Calculated properties

HgAg2GeTe3S in Cm, no. 8; DFT-HSE06; HSE06 minimum same-k energy spacing from the lowest conduction band to the next near the conduction band minimum (up to 5 eV): 1.22 eV
TiC2O6 in P2_1/c, no. 14; Boltzmann equation in r²SCAN; mean fractional phonon linewidth at T = 300 K from r²SCAN Boltzmann transport calculations: 8.50 %
Ti6C2O in C2/m, no. 12; DFT-r2SCAN; E_f: -1.13 eV atom⁻¹
Ga2Ni3Zr in P6/mmm, no. 191; DFT-r2SCAN; maximum magnetic moment on an individual atom: 0.18 μ_B; saturation magnetization: 0.03 T; absolute DOS spin polarization at E_F: 2 %; energy gain of the FM state over the most stable alternative spin configuration: 20 meV per magnetic atom
LuMn6AlGe5 in P-6m2; DFT-r2SCAN; E_f: -0.27 eV atom⁻¹
Co2Si-type Sr2Ge (011); DFT-r2SCAN; surface energy: 0.63 J m⁻²
KSi3As3 in Pbam, no. 55; DD-RSH-CAM with spin-orbit coupling; theoretical E_g^dir − E_g (DD-RSH-CAM): 0.05 eV
Tl2Ir2O7 in Fd-3m; r²SCAN, with independent particles; film k at 365 nm: 1.17; optical constant n of the film at a wavelength of 365 nm: 2.17